Computed values

YLa2Mg(110) (No. 99) (slab thickness = 10.4 Å) was studied in PBEsol, where its surface formation energy equals 0.92 J/m2.

Zn8Hg2S2Te7Se (No. 5) was studied in r2SCAN, where its average electron effective mass equals 0.10 m_0.

Within SOGGA11, SrCuScN (P4/nmm) is found to have an electronic density of states near the Fermi level (within about 0.4 eV) of 0.384 states/eV per atom.

Within BEEF-vdW, Ni substituting for Mn in LaMnO3 (Pnma) (1 in 8) (remark: doubtful: it includes the strain energy of another functional's geometry) is found to have a substitutional energy of 1.91 eV.

Within vdW-DF2, Zr6IrTe2 (P31m) is found to have an electronic density of states near the Fermi level (within about 0.4 eV) of 0.746 states/eV per atom.

Within r2SCAN+rVV10, a substitutional Bi impurity at the W site (Bi_{W}) in WNbTe4 (No. 164) (1 out of 6) is found to have an a-axis length of 3.687 Å, a length of lattice vector c of 27.97 Å, a mean dopant–neighbour distance over the 6 closest atoms of 3.033 Å and a relative change in volume per atom of 3.496 %.

Al5FeRu4 (No. 123) was studied in PBEsol (remark: without LO-TO splitting), where its highest phonon wavenumber at q = 0 (without LO–TO splitting) equals 338 cm-1.

ordered Ge0.75Si0.25C(010) (No. 8) (slab thickness = 13.0 Å) was studied in LDA (remark: doubtful: it includes the strain energy of another functional's geometry), where its surface formation energy equals 1.02 J/m2.